Calculated properties

Formula  Space group  System  Functional  Result
Ag2In3  No. 12  (100) surface plane, t_film = 9.0 Å  r2SCAN meta-GGA  avg. NN distance rNN 2.878 angstrom; slab thickness between the outermost nuclei 7.727 angstrom; minimum distance between any two atoms 2.856 angstrom
CeCd3  I4/mmm  -  DFT (PBEsol)  largest local magnetic moment (spin contribution) 0.650 Bohr magnetons; density of states within about 0.4 eV of the Fermi energy 2.305 states/eV per atom; spin polarisation near the Fermi level 60.64 %
Sr2Au3CuGa4  No. 21  neutral vacant Au site (4-fold site), calculated in a cell of 30 atoms  r2SCAN meta-GGA  density of states within about 0.4 eV of the Fermi energy 0.425 states/eV per atom
γ-MoC  P-6m2  -  AM05  density of states within about 0.4 eV of the Fermi energy 0.237 states/eV per atom
Zr2Zn3  No. 127  (100) surface plane, t_film = 12.9 Å  r2SCAN meta-GGA  avg. NN distance rNN 2.613 angstrom; slab thickness between the outermost nuclei 11.77 angstrom; minimum distance between any two atoms 2.464 angstrom
Ga2AlAsTe3  No. 8  -  HSE06 hybrid DFT  calculated E_gap 0.77 eV
Zr4AuIn3  No. 123  -  DFT (PBEsol)  bulk modulus K 112 GPa
ordered In0.5Ga1.5NSb  No. 8  -  r2SCAN+SOC  density of states within about 0.2 eV of the Fermi energy 0.123 states/eV per atom